Simulation summary

OsAl (Pm-3m), free-standing 0.85 nm thick (110) film, 4 atomic layers, 300 K, current along [1-10]; PBEsol + non-self-consistent spin-orbit coupling on rescaled r2SCAN geometries (remark: not checked against measurements); ballistic conductance per width (Fermi level shifted by -0.2 eV): 8.76 G₀/nm; ballistic conductance per width (Fermi level shifted by -0.1 eV): 9.14 G₀/nm; ballistic conductance per width (Fermi level shifted by +0.1 eV): 9.10 G₀/nm; ballistic conductance per width (Fermi level shifted by +0.2 eV): 8.66 G₀/nm
4H-SiC, (Ge_{Si}–v_{C}) defect complex, in its lowest form at each charge; HSE06 (remark: not checked against measurements); change in formation energy at a hydrostatic volume change of -1.5% (charge +2, Fermi level at the valence band top): 36 meV; change in formation energy at a hydrostatic volume change of +1.5% (charge +2, Fermi level at the valence band top): -45 meV; change in formation energy at -2% biaxial strain in the (001) plane (charge +2, Fermi level at the valence band top): 135 meV; change in formation energy at +2% biaxial strain in the (001) plane (charge +2, Fermi level at the valence band top): 89 meV; change in formation energy at -1% strain under uniaxial stress along [100] in the most favourable orientation (charge +2, Fermi level at the valence band top): 123 meV; change in formation energy at +1% strain under uniaxial stress along [100] in the most favourable orientation (charge +2, Fermi level at the valence band top): 34 meV
uncovered RuAl(110) substrate, recoil ejection of Ru from the surface, kick along the outward normal to the Ru atom, which has 4 Ru-Ru and 6 Ru-Al bonds to the surface and is outermost, 1.00 nm² cell at 0 K; r2SCAN; mean length of its Ru-Ru bonds to the surface (before the kick): 2.98 Å; mean length of its Ru-Al bonds to the surface (before the kick): 2.58 Å; Bader charge of the kicked Ru (before the kick): -1.75 e; mean Bader charge of the Al bonded to it (before the kick): 1.78 e; mean Bader charge of the Ru bonded to it (before the kick): -1.85 e
amorphous In-Ga mixed oxide with a molar In-to-Ga ratio of 1:5, Ga atom (bonded to 5 O at 1.89 to 2.29 Å), defect-free, quenched sample 8; r2SCAN with semicore states (remark: such values missed their lab check; a learned potential made the glass); quadrupole coupling C_Q of ⁷¹Ga: -15.9 MHz
wurtzite GaN (P6_3mc, no. 186), (As_{N}–F_{i}) defect complex, charge 0, spin 1/2, about Cs symmetry, nucleus: As with 1 F at 2.15 Å and 4 Ga at 2.30 to 2.40 Å, part of the defect and with the most spin; r2SCAN on HSE06 geometries (remark: this charge is never the stable one; the isotropic part lacks core polarization; in a test radical the isotropic part was over 25% off the all-electron value); isotropic ⁷⁵As hyperfine coupling a: 70.5 MHz; axial ⁷⁵As hyperfine coupling b (A∥ = a + 2b): 163 MHz
[Sn(C2H7NO)(OH)(H2O)]⁺ cation in water, distorted seesaw, singlet, ligand bound by 1 alcohol OH and 1 amine N, protonated at coordinated alcohol O; ligand, in any protonation state: ethanolamine; ωB97M-V/SMD//B3LYP-D4 with no outer waters; HOMO energy: -9.266 eV; LUMO energy (may be a diffuse state): 0.691 eV; continuum solvation energy: -283.6 kJ/mol; dipole moment (about the center of mass): 5.37 D
HfB2 (P6/mmm, no. 191), Sn diffusion by exchange with a vacancy, on Hf's site, paired with a vacancy of Hf; optB86b-vdW on r2SCAN geometries (remark: not checked against measurements; an upper bound; activation energies built on it missed their lab check); migration barrier (within the (001) plane): 5.55 eV; upper bound on the migration barrier (in all three dimensions): 9.13 eV; top of the highest hop in which the guest moves (above the lowest guest-vacancy pair): 0.72 eV
hafnon (HfSiO4), Fe_{Hf} center, charge -1, spin 5/2, about D2d symmetry, nucleus: O with 1 Si at 1.61 Å, 1 Hf at 2.06 Å and 1 Fe at 2.32 Å, 2.32 Å from the atom with the most spin, mean of 4 alike; HSE06; principal ¹⁷O hyperfine value (smallest in size): -3.46 MHz; principal ¹⁷O hyperfine value (middle in size): -3.83 MHz; principal ¹⁷O hyperfine value (largest in size): -11.6 MHz; core-polarization part of the isotropic ¹⁷O hyperfine coupling: 1.68 MHz